RPBE on r2SCAN+rVV10 geometries predicts that a polar Pca2_1 Hf0.5Zr0.5O2(001) slab between the (111) faces of two tungsten electrodes shorted together (8 cation planes thick, ordered alloy, bcc W strained to fit the film, abrupt single-domain model, polarization counted from cubic fluorite) (remark: not checked against measurements; the electrode is strained by up to 6.7%) has an out-of-plane electric field in the film (negative if it opposes the polarization) of 5.1 MV/cm.

TASK on r2SCAN+rVV10 geometries predicts that a tetragonal P42/nmc Hf0.5Zr0.5O2 (100) film sandwiched between Ir(110) electrodes under short-circuit conditions (8 cation planes thick, ordered alloy, clamped to the polar phase's lattice, pseudocubic indices, fourfold axis in the plane along the polar phase's long axis, fcc Ir strained to fit the film, abrupt single-domain model) (remark: not checked against measurements) has an out-of-plane electric field in the film (magnitude) of 0.1 MV/cm.